Simulation summary

- near-interface V_O–Cl defect in the o-HfO2(100)/a-SiO2 stack, 0.3 Å into the orthorhombic HfO2 from interface 1: TASK (remark: one site in one model; the passivant doesn't stay bonded at the defect; includes a wider rearrangement of the stack; its depth differs with its charge; the same calculation in HSE06 missed its lab check) (+3/+1) charge transition level above the VBM of orthorhombic HfO2 0.98 eV